First-principles data

Crystal, Space group, System, Method, Remark, Result
LaRu2B2, Fddd, -, HSE03, -, computed energy gap 0.00 eV
PtNiSi, P4/nmm, -, MACE-MPA-0 (machine-learned potential), -, V/N 12.9 Å³ per atom
Y3ScO6, R-3, "Zn_Sc center (site 1 of 2), 1 out of 4", PBEsol, -, total spin moment ms of the cell 1 μB; maximum atom-resolved spin moment 0.127 μB
Fe2Ir3RhPt3, Cm, -, r2SCAN, not the ground state, DOS near EF (about ±0.4 eV) 0.905 states/eV per atom; spin polarisation of the electronic states near the Fermi level -0.57 %; maximum atom-resolved spin moment 3.426 μB
Fe7Ga3, C2/m, -, PET-OMat-S (machine-learned potential), -, wavenumber of the lowest-lying optical phonon at the Brillouin zone centre (negative if imaginary) 89.75 cm-1
RhCu5Al6, Cmmm, "(010) surface, 12.6 Å film", optB88-vdW, -, E_vac − EF 4.77 eV
TiNbMo4Ru2 (10-10), R-3m, t_film = 5.1 Å, HSE12s, doubtful: it includes the strain energy of another functional's geometry, E_surf 2.49 J/m2
TiVRuSn, F-43m, "(110) surface, 4.4 Å film", LDA, -, net magnetic moment μ 0.66 μ_B/atom
Ti2Pd2InGa, P-6m2, -, rev-vdW-DF2, -, DOS near EF (about ±0.4 eV) 0.732 states/eV per atom
PtSeTe, P-3m1, "Bi_Te center, x_Bi = 12.5%", LDA, -, DOS near EF (about ±0.4 eV) 0.338 states/eV per atom
Ga6Se5S, P3m1, "V_Se[0] center (site 2 of 5), 36-atom cell, chemical potentials of the pure elements", LDA, doubtful: it includes the strain energy of another functional's geometry, formation energy 2.93 eV
Ba2VN3, Cmcm, "C_N center (6-fold site), 1 out of 18", r2SCAN, -, unit-cell parameter a 12.02 angstrom; lattice parameter b 6.523 angstrom; cell length c 5.884 angstrom; mean distance between the dopant and its 2 nearest neighbours 1.922 angstrom; per-atom volume change ΔV/V0 0.802 %
Ga4P2AsSb, P222_1, "Sn_As center, 1 out of 4", PBEsol, -, ΔE_sub 1.55 eV
BaCaCdSb2, Cmc21, -, WC, doubtful: it includes the strain energy of another functional's geometry, formation enthalpy -0.95 eV atom⁻¹
TiV3O8, Pm, -, r2SCAN, -, unit-cell parameter a 5.756 angstrom; lattice parameter b 3.671 angstrom; cell length c 8.903 angstrom
CaH12O6Cl2, P321, "V_Cl[0] center, 42-atom cell, chemical potentials of the pure elements", r2SCAN+rVV10, doubtful: it includes the strain energy of another functional's geometry, formation energy 4.70 eV